First-principles data

At the PET-OMat-S (machine-learned potential) level, Ba2AgAuAsP (Cm, No. 8) shows a shear modulus (Hill average) of 29.07 GPa, a Young's modulus (Hill average) of 73.44 GPa, a highest zone-centre vibration of the computed cell of 238.2 cm⁻¹, an energy of mixing from Ba2Ag2AsP and Ba2Au2AsP in the P-6m2 structure of 1.773 meV/atom, a Poisson's ratio (Hill average) of 0.263 and a longitudinal speed of sound in a polycrystal of 3.619 km/s.
At the MACE-MPA-0 (machine-learned potential) level, RhPtAl2 (P4/mmm, No. 123) shows a shear modulus (Hill average) of 72.11 GPa, a Young's modulus (Hill average) of 193.2 GPa, an elastic constant C11 of 294.0 GPa, an elastic constant C12 of 135.0 GPa, an elastic constant C13 of 175.3 GPa and an elastic constant C33 of 252.1 GPa.
According to PET-OMat-S (machine-learned potential), In2AlGa3P4Sb2 (Cm, No. 8) has a shear modulus (Hill average) of 29.89 GPa, a Young's modulus (Hill average) of 75.85 GPa, a highest zone-centre vibration of the computed cell of 399.8 cm⁻¹, an energy of mixing from InGa2P2Sb and InAl2P2Sb in the Cm structure of 8.675 meV/atom, a Poisson's ratio (Hill average) of 0.269 and a Vickers hardness (empirical estimate) of 4.514 GPa.
At the PET-MAD-S 1.6 (machine-learned potential) level, TaMo5 (C2/m, No. 12) shows a shear modulus (Hill average) of 94.54 GPa, a Young's modulus (Hill average) of 240.8 GPa, a Poisson's ratio (Hill average) of 0.274, a longitudinal speed of sound in a polycrystal of 5.164 km/s, a transverse speed of sound in a polycrystal of 2.883 km/s and an elastic Debye temperature of 378.6 K.
According to PET-OMAD-S (machine-learned potential), IrAl7 (Pmmm, No. 47) has a shear modulus (Hill average) of 47.51 GPa, a Young's modulus (Hill average) of 124.0 GPa, a Poisson's ratio (Hill average) of 0.305, a longitudinal speed of sound in a polycrystal of 5.718 km/s, a transverse speed of sound in a polycrystal of 3.027 km/s and an elastic Debye temperature of 406.1 K.
At the PET-OMat-S (machine-learned potential) level, IrPt2Fe (Pmmm, No. 47) (remark: not the ground state) shows a shear modulus (Hill average) of 91.86 GPa, a Young's modulus (Hill average) of 240.3 GPa, a Poisson's ratio (Hill average) of 0.308, a longitudinal speed of sound in a polycrystal of 4.270 km/s, a transverse speed of sound in a polycrystal of 2.249 km/s and an elastic Debye temperature of 306.4 K.
At the SevenNet-0 (machine-learned potential) level, Y3BiO7 (Cmcm) shows a shear modulus (Hill average) of 65.05 GPa, a Young's modulus (Hill average) of 169.3 GPa, a Poisson's ratio (Hill average) of 0.302, a longitudinal speed of sound in a polycrystal of 6.083 km/s, a transverse speed of sound in a polycrystal of 3.242 km/s and an elastic Debye temperature of 443.9 K.
At the MACE-MPA-0 (machine-learned potential) level, Hf3CP2 (Immm, No. 71) shows a shear modulus (Hill average) of 82.31 GPa, a Young's modulus (Hill average) of 206.0 GPa, a Poisson's ratio (Hill average) of 0.251, a longitudinal speed of sound in a polycrystal of 4.832 km/s, a transverse speed of sound in a polycrystal of 2.786 km/s and an elastic Debye temperature of 366.2 K.
According to GGA-PBEsol, ordered Cd0.8Hg0.2Se0.4Te0.6 (R3m, No. 160) has a shear modulus (Hill average) of 14.15 GPa, a Young's modulus (Hill average) of 38.40 GPa, an elastic constant C11 of 67.94 GPa, an elastic constant C12 of 35.19 GPa, an elastic constant C13 of 30.91 GPa and an elastic constant C33 of 71.55 GPa.
At the GGA-PBEsol level, Bi6O8S (R-3) shows a shear modulus (Hill average) of 24.46 GPa, a Young's modulus (Hill average) of 58.69 GPa, an elastic constant C11 of 79.38 GPa, an elastic constant C12 of 12.32 GPa, an elastic constant C13 of 15.10 GPa and an elastic constant C33 of 53.37 GPa.
According to GGA-PBEsol, TaV3CN (Cm, No. 8) has a shear modulus (Hill average) of 136.1 GPa, a Young's modulus (Hill average) of 344.7 GPa, a Poisson's ratio (Hill average) of 0.267, a longitudinal speed of sound in a polycrystal of 6.955 km/s, a transverse speed of sound in a polycrystal of 3.923 km/s and an elastic Debye temperature of 579.6 K.
According to PET-OMAD-S (machine-learned potential), Heusler VFe2Ga has a shear modulus (Hill average) of 118.1 GPa, a Young's modulus (Hill average) of 302.5 GPa, an elastic constant C11 of 363.4 GPa, an elastic constant C12 of 163.4 GPa, an elastic constant C44 of 131.9 GPa and a Poisson's ratio (Hill average) of 0.281.
At the HSE level, Gd2Si2O7 (C2/m, No. 12) shows a shear modulus (Hill average) of 58.13 GPa, a Young's modulus (Hill average) of 153.5 GPa, a largest spin moment on one atom of 6.933 μB, a Poisson's ratio (Hill average) of 0.320, a longitudinal speed of sound in a polycrystal of 6.378 km/s and a transverse speed of sound in a polycrystal of 3.280 km/s.
At the PET-OMat-S (machine-learned potential) level, Ta5Pd (P4/mmm, No. 123) shows a shear modulus (Hill average) of 48.99 GPa, a Young's modulus (Hill average) of 135.2 GPa, an elastic constant C11 of 236.7 GPa, an elastic constant C12 of 180.6 GPa, an elastic constant C13 of 159.8 GPa and an elastic constant C33 of 226.9 GPa.
According to PET-MAD-S 1.6 (machine-learned potential), Ti2Ir3RhSn2 (C222, No. 21) has a shear modulus (Hill average) of 88.78 GPa, a Young's modulus (Hill average) of 232.8 GPa, a highest zone-centre vibration of the computed cell of 294.6 cm⁻¹, an energy of mixing from TiRh2Sn and TiIr2Sn in the I4/mmm structure of -1.366 meV/atom, a Poisson's ratio (Hill average) of 0.311 and a longitudinal speed of sound in a polycrystal of 4.923 km/s.
According to MACE-MPA-0 (machine-learned potential), Ag3AuSn (Cm, No. 8) has a shear modulus (Hill average) of 16.73 GPa, a Young's modulus (Hill average) of 46.77 GPa, a highest zone-centre vibration of the computed cell of 119.0 cm⁻¹, an energy of mixing from Ag4Sn and Au4Sn in the I4/m structure of -26.79 meV/atom, a Poisson's ratio (Hill average) of 0.397 and a longitudinal speed of sound in a polycrystal of 2.976 km/s.